{"compound": "A-site-ordered perovskite YMn₃Al₄O₁₂", "system": "Cd dopant on a Mn site (Cd_Mn), 1 in 6", "method": "DFT (r2SCAN)", "remark": "not the ground state", "substitution energy [eV]": 4.0}
{"compound": "RuAl₂", "space_group": "I4/mmm", "system": "Mg dopant on a Ru site (Mg_Ru), 1 in 9", "method": "OFR2", "substitution energy [eV]": 2.7}
{"compound": "B3 aluminum phosphide", "system": "W dopant on an Al site (W_Al), 1 in 27", "method": "PET-OMat-S (machine-learned potential)", "substitution energy [eV]": 3.6}
{"compound": "zincblende zinc telluride", "system": "Re dopant on a Zn site (Re_Zn), 1 in 16", "method": "hybrid DFT (HSE06)", "remark": "doubtful: it includes the strain energy of another functional's geometry", "substitution energy [eV]": 4.8}
{"compound": "Ga₇AlP₄As₄", "space_group": "P3m1", "system": "Ge dopant on an As site (Ge_As) (site 4 of 4), 1 in 12", "method": "hybrid DFT (HSE06)", "remark": "doubtful: it includes the strain energy of another functional's geometry", "substitution energy [eV]": 1.7}
{"compound": "Sr5CaZn6", "space_group": "C2/m", "system": "La substituting for Sr (site 3 of 3), 1 in 15", "method": "DFT (r2SCAN)", "substitution energy [eV]": -0.5}
{"compound": "Zr₄NbAu₃", "space_group": "P4/mmm", "system": "In dopant on an Au site (In_Au) (8-fold site), 1 in 12", "method": "PET-MAD-S 1.6 (machine-learned potential)", "substitution energy [eV]": 0.4}
{"compound": "PtBiSe", "space_group": "P213", "system": "Pb substituting for Bi, 1 in 8", "method": "rev-vdW-DF2", "remark": "doubtful: it includes the strain energy of another functional's geometry", "substitution energy [eV]": -0.1}
{"compound": "K₂HgGeSe₄", "space_group": "I4̄2m", "system": "S dopant on a Se site (S_Se), 1 in 16", "method": "optB88-vdW", "remark": "doubtful: it includes the strain energy of another functional's geometry", "substitution energy [eV]": -0.3}
{"compound": "Zr5Si3N", "space_group": "P63/mcm", "system": "Hf substituting for Zr (8-fold site), 1 in 20", "method": "AM05", "remark": "doubtful: it includes the strain energy of another functional's geometry", "substitution energy [eV]": 0.1}
{"compound": "V₅Se₄", "space_group": "I4/m", "system": "Rh dopant on a vanadium site (Rh_V) (12-fold site), 1 in 15", "method": "hybrid DFT (HSE06)", "remark": "doubtful: the cell isn't fully relaxed", "substitution energy [eV]": 0.1}
{"compound": "Zn₅S₂Se₃", "space_group": "Cm", "system": "P dopant on a Se site (P_Se) (site 2 of 3), 1 in 9", "method": "DFT (LDA)", "remark": "doubtful: it includes the strain energy of another functional's geometry", "substitution energy [eV]": 1.7}